First-principles data

orthorhombic Ta<sub>2</sub>Si<sub>2</sub>CGe<sub>3</sub> (Cmm2), pressurized to 8 GPa
functional: DFT (LDA)
first-shell Ge bond distance (max.): 2.892 Å
volume strain ε<sub>V</sub>: -7.431 %

Zn2SnGeO6 (C2/m), -1% uniaxial strain along [001]
functional: DFT (r2SCAN)
first-shell Ge bond distance (max.): 1.969 Å
⟨ε<sub>⊥</sub>⟩: 0.149 %

monoclinic PbGe<sub>5</sub> (C2/m), +1.5% uniaxial deformation along [100]
functional: DFT-PBE
first-shell Ge bond distance (max.): 2.722 Å
⟨ε<sub>⊥</sub>⟩: -0.363 %

monoclinic Ge<sub>2</sub>Sb<sub>2</sub>Se<sub>2</sub>Te<sub>3</sub> (Cm), +1.5% equibiaxial strain in (001)
functional: DFT-PBE
first-shell Ge bond distance (max.): 3.602 Å
out-of-plane strain ε<sub>⊥</sub> for the (001) orientation: -0.350 %